DFT results

Ge7C3 (Imm2, orthorhombic) / PET-MAD-S 1.6 (machine-learned potential) (remark: without LO-TO splitting) / maximum zone-center phonon frequency (no LO-TO splitting) 633 cm⁻¹